Calculations on a lone Ga ad-atom on Ir(111) with GGA-PBEsol (remark: the same calculation in r2SCAN+rVV10 missed its lab check on barriers) yield a hopping diffusion barrier in the easiest direction of 0.144 eV.
Calculations on a lone H ad-atom on W(211) with GGA-PBEsol (remark: the same calculation in r2SCAN+rVV10 missed its lab check on barriers) yield a hopping diffusion barrier in the easiest direction of 0.591 eV and a hopping diffusion barrier in the second easiest direction of 0.713 eV.
Calculations on a single B adatom on Fe(100) with RPBE (remark: the same calculation in r2SCAN+rVV10 missed its lab check on barriers) yield a hopping diffusion barrier in the easiest direction of 1.323 eV.
With RPBE, we obtain for a single cobalt adatom on Ta(110) whose surface layer is a quarter Au (remark: not checked against measurements; the added element's arrangement is assumed) a hopping diffusion barrier in the easiest direction of 0.886 eV and a barrier for exchange with a surface atom of 0.564 eV.
With RPBE, we obtain for a lone Cr ad-atom on Ni(111) (remark: the same calculation in r2SCAN+rVV10 missed its lab check on barriers) a hopping diffusion barrier in the easiest direction of 0.036 eV.
With rev-vdW-DF2, we obtain for a lone Pt adatom on the H-terminated 4H-SiC(0001) surface, one H per top-layer Si (remark: the same calculation in r2SCAN+rVV10 missed its lab check on barriers; it has partly or wholly broken a bond of the surface) a hopping diffusion barrier in the easiest direction of 0.255 eV.
With rev-vdW-DF2, we obtain for a single Ni adatom on bare β-Mo2N(001) (remark: the same calculation in r2SCAN+rVV10 missed its lab check on barriers) a hopping diffusion barrier in the easiest direction of 0.942 eV and a hopping diffusion barrier in the second easiest direction of 0.955 eV.
With GGA-PBEsol, we obtain for an adsorbed Na monomer on ML 1T-PtS2 (remark: the same calculation in r2SCAN+rVV10 missed its lab check on barriers) a hopping diffusion barrier in the easiest direction of 0.084 eV.
With GGA-PBEsol, we obtain for a single copper adatom on Al(111) whose surface layer is a quarter Mg (remark: not checked against measurements; the added element's arrangement is assumed) a hopping diffusion barrier in the easiest direction of 0.634 eV and a barrier for exchange with a surface atom of 0.328 eV.
With HSE06//r2SCAN+rVV10, we obtain for a single Os adatom on bare GaN(10-10) (remark: the same calculation in r2SCAN+rVV10 missed its lab check on barriers; the adatom is metastable, as it's lower once it enters or rearranges the surface; it may sink or react before it hops; the program warned about an electronic state; assumes that the spin changes freely along the path; functionals disagree on its spin) a hopping diffusion barrier in the easiest direction of 0.658 eV.
With RPBE, we obtain for a lone Cr ad-atom on Ag(111) (remark: the same calculation in r2SCAN+rVV10 missed its lab check on barriers) a hopping diffusion barrier in the easiest direction of 0.035 eV.
With RPBE, we obtain for a lone Mn ad-atom on Ru(10-10) (remark: the same calculation in r2SCAN+rVV10 missed its lab check on barriers; the slab's magnetism may be an artefact) a hopping diffusion barrier in the easiest direction of 0.112 eV and a hopping diffusion barrier in the second easiest direction of 0.816 eV.
Calculations on Fe/β-Si3N4(0001) (single adatom, clean surface) with HSE06//r2SCAN+rVV10 (remark: the same calculation in r2SCAN+rVV10 missed its lab check on barriers; the surface is metastable, as it has a lower form) yield a hopping diffusion barrier in the easiest direction of 1.513 eV.
Calculations on a single Au adatom on monolayer h-BN under 3% of biaxial tension with r2SCAN+rVV10 (remark: this method missed its lab check on barriers) yield a hopping diffusion barrier in the easiest direction of 0.097 eV.
With RPBE, we obtain for Mn/Rh(111) (single adatom, 1.5% biaxial tensile strain) (remark: not checked against measurements) a hopping diffusion barrier in the easiest direction of 0.122 eV.